Q: What does GGA-PBEsol give for the band of the rock of PH2 bonded to Ge (one mode per cell) at the reacting site after the step PH3(g) → PH2* + H* (at the two atoms of one dimer (bare Ge and bare Ge)) on clean (2 × 1) Si(001) surface (2.4 nm² cell) (remark: the product may have lower forms)?
A: The vibrational frequency in the harmonic approximation is 657 cm-1.

Q: What does rev-vdW-DF2 give for the band of the Al-O stretch of OH bonded to two Al (mixed with the motion of the slab's own bonds; one mode per cell) at the reacting site before the step O-HfCl3* + H2O → O-HfCl2(OH)* + HCl (earlier: HfCl4 binds at O-H and loses Cl as HCl) on hydroxylated α-Al2O3(0001) (15.3 bridging OH/nm²) (1.4 nm² cell) (remark: such values missed their lab check in r2SCAN+rVV10; less sure, as it couples to atoms that were held)?
A: The vibrational frequency in the harmonic approximation is 681 cm-1.

Q: What does RPBE at r2SCAN's lattice give for N_i-H_i in wurtzite AlN (P63mc) (charge -2, Cs symmetry, local vibrational mode: the 2nd highest of 4)?
A: The harmonic vibrational frequency (72-site supercell, single k-point) is 1338 cm-1.

Task: estimate the rev-vdW-DF2 result for the band of the bend of OH bonded to Si (the highest in wavenumber of 4 such; one mode per cell) at the reacting site before the step O-H* + HfCl4 → O-HfCl3* + HCl on OH-terminated amorphous SiO2 (4.1 OH nm⁻²) (1.5 nm² cell) (remark: such values missed their lab check in r2SCAN+rVV10; one small patch, and a learned potential made the glass).
Answer: vibrational frequency in the harmonic approximation 1076 cm-1

Q: What does HSE06 at r2SCAN's lattice give for Ge on Si's site next to interstitial H in beta-Si3N4 (P63/m) (charge +1, C1 symmetry, local vibrational mode: the 3rd highest of 4, a bend or wag of H across its bond to N)?
A: The vibrational frequency in the harmonic approximation is 1372 cm-1.

Task: estimate the RPBE at r2SCAN's lattice result for N_O-Ba_Hf in monoclinic HfO2 (P21/c) (charge +3, at a 3-fold site of O, C1 symmetry, local vibrational mode: the highest of 2, mainly a stretch of O-N) (remark: its lab check passed, but had no case like this).
Answer: vibrational frequency in the harmonic approximation 1355 cm-1

Q: What does PBEsol at r2SCAN's lattice give for Al on Si's site next to C on Si's site in 4H-SiC (P63mc) (4H polytype, charge -1, C1 symmetry, local vibrational mode: the highest of 3, mostly of atoms other than the defect's C, in a phonon gap) (remark: its lab check passed, but had no case like this)?
A: The vibrational frequency in the harmonic approximation is 712 cm-1.

Task: estimate the PBEsol at r2SCAN's lattice result for interstitial C next to interstitial C in C (Fd-3m) (charge +1, C2h symmetry, local vibrational mode: the 2nd highest of 5 found about its light atoms, shared by the defect's C and C) (remark: the defect has a further local mode, which wasn't calculated).
Answer: vibrational frequency in the harmonic approximation 1931 cm-1